gas-phase reaction Ge(NEtMe)4 + NH3 → Ge(NH2)(NEtMe)3 + HNEtMe by transition-state theory on PBE0-D3(BJ) (remark: not checked against measurements; the barrier from the reactants' complex may be much higher) -> log10 of the rate per molecule in s⁻¹ under 100 Pa of the co-reactant (200 °C) -11.6, log10 of the rate per molecule in s⁻¹ under 100 Pa of the co-reactant (300 °C) -9.1, log10 of the rate per molecule in s⁻¹ under 100 Pa of the co-reactant (400 °C) -7.4
SiO2(101) (α-cristobalite, single SiOH: 4.9 nm⁻²), surface O atom (bonded to Si, and to Hf of the adsorbate; 0.1 Å above the adsorbate-free surface's top heavy atom) beside the adsorbed product of the step O-H* + HfCp2Me2 → O-Hf(C5H5)2Me* + CH4, adsorbed at an areal density of 0.61/nm² by r²SCAN+rVV10 (remark: the product may have lower forms) -> bond length O-Si 1.60 Å, bond length O-Hf (to the adsorbate) 1.99 Å
beta-Si3N4 (P63/m), Si on N's site next to a vacancy of N, on the N site with 3 Si neighbours at a mean 1.73 Å and the N site with 3 Si neighbours at a mean 1.74 Å, net spin 1 μB at charge +3 and 0 μB at charge +2 by DD-r²SCAN (remark: the pair isn't bound at some charges) -> transition level above valence band (+3/+2) 0.65 eV, transition level below conduction band (+3/+2) 6.30 eV
beta-ZrF4 (100), ligand transfer F* + GeCl4 → Cl* + GeFCl3, which hands Cl to a top Zr atom (originally bonded to 6 F), 1.54 nm² supercell by r²SCAN+rVV10 -> Cl-Zr distance at the transition state (a bond that the reaction forms) 2.58 Å, Ge-F distance at the transition state (a bond that the reaction forms) 2.08 Å, Ge-Cl distance at the transition state (a bond that the reaction breaks) 2.41 Å, F-Zr distance at the transition state (a bond that the reaction breaks) 2.06 Å, lower bound on the transition state's imaginary frequency 55 cm-1
Ru (P63/mmc), step along [0001] on the (10-10) surface, unreconstructed, terrace ending in a close pair of planes, one layer high, from the vicinal (3-1-20) surface with terraces 6.7 Å wide, second lowest-energy edge termination in PBEsol, whose least coordinated atom is Ru with 5 neighbours by RPBE on rescaled PBEsol geometries (remark: such dipoles came out smaller than the few measured ones) -> step dipole moment per period (positive if it lowers the work function) 0.379 D
gaseous MoF2Cl3, name: trichlorodifluoromolybdenum by r²SCAN-D4//ωB97X-D3(BJ) (remark: not checked against measurements) -> vertical ionization energy 9.33 eV, adiabatic ionization energy 9.04 eV, vertical electron affinity 3.12 eV, adiabatic electron affinity 3.61 eV, anion vertical detachment energy 3.82 eV
isolated neutral O–Fe atom pair, lowest unrestricted SCF solution located by scalar-relativistic r²SCAN -> expectation value of S² (0.125 Å apart) 2.05, expectation value of S² (0.15 Å apart) 2.13, expectation value of S² (0.2 Å apart) 2.10, expectation value of S² (0.25 Å apart) 2.08, expectation value of S² (0.3 Å apart) 2.09, expectation value of S² (0.35 Å apart) 2.10
O vacancy at the 180° domain wall on (010) in polar orthorhombic (Pca2₁) HfO2, Pbca-like boundary, tetragonal distortion in antiphase, polar layers in registry, net defect charge +2 e, at reduced coordinates (0.25, 0.25, 0.25) of the nonpolar parent phase, 4-fold O site, one defect every 53 Å² of boundary by PBEsol on r²SCAN+rVV10 geometries (remark: not checked against measurements; uncorrected for its images' field, which can attract the wall) -> binding energy to the wall (positive if they attract) -0.003 eV, size of its energy difference between the two domains 0.000 eV
the gas-phase dissociation GeMe3(SMe) → GeMe3 + SMe by ωB97M-V//ωB97X-D3(BJ) (remark: not checked against measurements) -> bond dissociation energy at 0 K 3.37 eV
Ti3SiC2 (P6_3/mmc), after r2SCAN structural relaxation by PBEsol + Boltzmann transport with a constant mean free path (remark: the same calculation in r2SCAN missed its lab check) -> apparent carrier density from the size of the mean Hall coefficient at 295 K 4.34 ×10²² cm⁻³, Hall mobility at 295 K per nm of mean free path 0.930 cm²/(V s)
corundum (Al2O3), (C_{O} + Va_{O}) complex, q = -1, S = 1/2, approximately C1 symmetry by DD-PBE0 on HSE06 geometries -> net spin on all the Al atoms 0.58 electrons, net spin on all the C atoms 0.19 electrons, net spin on all the O atoms 0.22 electrons
Pca2_1 Hf0.5Zr0.5O2 (111) slab in vacuum (5 cation layers), polar axis c, Hf and Zr in alternate planes, with 1 × (O replaced by N on the positive face and O replaced by F on the negative face) per 45 Å² cell by one-shot HSE06 on r²SCAN+rVV10 orbitals and geometries (remark: not checked against measurements; the k-mesh can miss a band edge) -> electron affinity (from the bulk band edge, polarization's positive face) 1.87 eV, electron affinity (from the bulk band edge, polarization's negative face) 2.13 eV